Calculated properties

Sr-Mg-Rh compound SrMg2Rh (R3m) | r²SCAN-L (remark: doubtful: it includes the strain energy of another functional's geometry) | formation energy -0.25 eV/atom
Ag2Sn2Si3GeTe8 (C2/m) | r2SCAN meta-GGA | mean distance from Ge to its 6 nearest neighbours 2.911 Å | mean distance from Si to its 6 nearest neighbours 2.905 Å